Calculations on monoclinic PtSnS₄ [C2/m] with PBE+D3(BJ) yield a softest optical mode frequency at q = 0 (negative if unstable) of 94.73 cm^-1.